Calculated properties

Within vdW-DF3-opt2, Ga5RuY (space group P4/mmm) is found to have an electronic DOS in a window of about ±0.2 eV centered on the Fermi energy of 0.343 states/eV per atom. MgCu2-type Al2Ca was studied in AM05, where its electronic DOS in a window of about ±0.2 eV centered on the Fermi energy equals 0.472 states/eV per atom. Within DFT (LDA), NiTe (space group R-3m) is found to have an electronic DOS in a window of about ±0.2 eV centered on the Fermi energy of 0.679 states/eV per atom and an average Fermi velocity of 5.027 10⁵ m/s. Cu2NiMn (space group I-4m2) was studied in DFT-PBEsol, where its electronic DOS in a window of about ±0.2 eV centered on the Fermi energy equals 0.431 states/eV per atom, its average Fermi velocity equals 5.054 10⁵ m/s, its spin polarization ratio near the Fermi energy equals -3.42 %, its G_VRH equals 77.00 GPa, its VRH Young's modulus equals 201.0 GPa and its c11 equals 226.4 GPa. Within HSE12, V2CGe (space group R3m) is found to have an electronic DOS in a window of about ±0.2 eV centered on the Fermi energy of 0.371 states/eV per atom and an average Fermi velocity of 3.032 10⁵ m/s. Within DFT-PBEsol, Ti3SiGe4 (space group Amm2) (at the lattice parameters of Sn3SiGe4) is found to have an electronic DOS in a window of about ±0.2 eV centered on the Fermi energy of 0.869 states/eV per atom. Zr2C (space group R-3m) was studied in DFT-PBEsol, where its electronic DOS in a window of about ±0.2 eV centered on the Fermi energy equals 0.508 states/eV per atom, its average Fermi velocity equals 3.949 10⁵ m/s, its directionally averaged bare plasma frequency equals 3.854 eV, its Drude ħω_p (ab-plane component) equals 4.196 eV, its ω_p ∥ c equals 3.058 eV and its product of resistivity and electron mean free path, averaged over directions equals 14.99 10⁻¹⁶ Ω m². ZnTi2Zr3 (space group P4/mmm) was studied in DFT-r2SCAN, where its electronic DOS in a window of about ±0.2 eV centered on the Fermi energy equals 1.329 states/eV per atom. Within optPBE-vdW, W3Ta2N5 (space group P-6m2) is found to have an electronic DOS in a window of about ±0.2 eV centered on the Fermi energy of 0.415 states/eV per atom. Within TM, MgGe5 (space group P-62m) is found to have an electronic DOS in a window of about ±0.2 eV centered on the Fermi energy of 0.424 states/eV per atom. Within DFT-PBEsol, GaW2Ti (space group P4/mmm) is found to have an electronic DOS in a window of about ±0.2 eV centered on the Fermi energy of 0.511 states/eV per atom, an average Fermi velocity of 5.001 10⁵ m/s, a directionally averaged bare plasma frequency of 5.133 eV, a Drude ħω_p (ab-plane component) of 5.578 eV, an ω_p ∥ c of 4.101 eV and a product of resistivity and electron mean free path, averaged over directions of 11.35 10⁻¹⁶ Ω m². Within DFT-PBEsol, CuPb2O4 (space group I4/mmm) is found to have an electronic DOS in a window of about ±0.2 eV centered on the Fermi energy of 0.403 states/eV per atom, a G_VRH of 49.64 GPa, a VRH Young's modulus of 132.6 GPa, a c11 of 209.4 GPa, a c12 of 88.68 GPa and a c13 of 96.18 GPa. Mn2N (space group P63/mmc) was studied in HISS, where its electronic DOS in a window of about ±0.2 eV centered on the Fermi energy equals 0.304 states/eV per atom, its G_VRH equals 208.6 GPa, its VRH Young's modulus equals 501.1 GPa, its c11 equals 542.9 GPa, its c12 equals 145.4 GPa and its c13 equals 98.91 GPa. D022 Pd3V was studied in DFT-PBEsol, where its electronic DOS in a window of about ±0.2 eV centered on the Fermi energy equals 0.834 states/eV per atom, its average Fermi velocity equals 2.910 10⁵ m/s, its spin polarization ratio near the Fermi energy equals 20.20 % and its largest atomic spin magnetic moment equals 0.337 μ_B. W2V5Ti (space group I4/mmm) was studied in DFT (LDA), where its electronic DOS in a window of about ±0.2 eV centered on the Fermi energy equals 1.452 states/eV per atom. Pd3TeS3Se2 (space group P3m1) (at the lattice parameters of Pt3TeS3Se2) was studied in HSEsol, where its electronic DOS in a window of about ±0.2 eV centered on the Fermi energy equals 0.219 states/eV per atom. Within vdW-DF-cx, CoPdNi4 (space group F-43m) is found to have an electronic DOS in a window of about ±0.2 eV centered on the Fermi energy of 1.642 states/eV per atom, a spin polarization ratio near the Fermi energy of -71.44 % and a largest atomic spin magnetic moment of 1.966 μ_B. Rb2RuBr6 (space group Fm-3m) was studied in DFT (LDA), where its electronic DOS in a window of about ±0.2 eV centered on the Fermi energy equals 0.638 states/eV per atom, its spin polarization ratio near the Fermi energy equals -98.65 % and its largest atomic spin magnetic moment equals 1.350 μ_B. IrCoV2La (space group Cmcm) was studied in DFT-PBEsol, where its electronic DOS in a window of about ±0.2 eV centered on the Fermi energy equals 0.789 states/eV per atom, its G_VRH equals 49.98 GPa, its VRH Young's modulus equals 134.6 GPa, its VRH Poisson's ratio equals 0.346, its longitudinal wave velocity of the polycrystalline aggregate equals 4.722 km s⁻¹ and its aggregate shear-wave velocity V_S equals 2.289 km s⁻¹. Within DFT-r2SCAN, Cu2TiCa (space group P4/mmm) is found to have an electronic DOS in a window of about ±0.2 eV centered on the Fermi energy of 0.754 states/eV per atom, an average Fermi velocity of 3.009 10⁵ m/s, a spin polarization ratio near the Fermi energy of 17.33 %, a largest atomic spin magnetic moment of 0.413 μ_B, a directionally averaged bare plasma frequency of 3.707 eV and a Drude ħω_p (ab-plane component) of 4.226 eV. Cu2LaAsP (space group I4mm) was studied in DFT-HSE06, where its electronic DOS in a window of about ±0.2 eV centered on the Fermi energy equals 0.267 states/eV per atom. Within r²SCAN-L, TiGaSi (space group Cmcm) is found to have an electronic DOS in a window of about ±0.2 eV centered on the Fermi energy of 0.524 states/eV per atom. HgP2 (space group P-3m1) was studied in SOGGA, where its electronic DOS in a window of about ±0.2 eV centered on the Fermi energy equals 0.025 states/eV per atom. Na3HgF6 (space group R3) (at 4 GPa) was studied in optPBE-vdW (remark: doubtful: the average over energy may be far from the value at the Fermi level itself, and can even change the other way), where its electronic DOS in a window of about ±0.2 eV centered on the Fermi energy equals 1.017 states/eV per atom.